DFT results

Formula & Theory & Remark & Barrier height from the adsorbed reactant to the transition state [eV] & Transition-state energy relative to the gas-phase reactant [eV] \\
\hline
reaction Ru(EtCp)2* → Ru(EtCp)* + (EtCp)* on Ru(0001) & r²SCAN+rVV10//rev-vdW-DF2 & the same calculation in rev-vdW-DF2 missed its lab check; the path may rise further; only an estimate, as no saddle converged & 1.69 & -0.14 \\